HSE06 on r²SCAN+rVV10 geometries run on free-standing Hf0.5Zr0.5O2 slab (parent phase: polar orthorhombic Pca21, orientation: (011), cation layers: 8), polar c axis, alternate Hf and Zr layers, under +1.5% biaxial strain, OH⁻/H⁺ capping, 1 of each per 39 Å² cell, OH⁻ on the positive face and H⁺ on the negative face (remark: not checked against measurements; the bare film is only metastable; sensitive to the arrangement of H) finished: Δ(E_vac − E_VBM) relative to the bare film (bulk VBM, mean of the two faces) = 0.25 eV
r²SCAN+rVV10 run on a free-standing (011) film of 8 cation layers cut from polar orthorhombic (Pca21) HfO2, polar axis c, with 1 × (3 O replaced by 2 N) on each face per 37 Å² cell (remark: not checked against measurements; the bare film is only metastable) finished: Δ(E_vac − E_VBM) relative to the bare film (bulk VBM, mean of the two faces) = 0.49 eV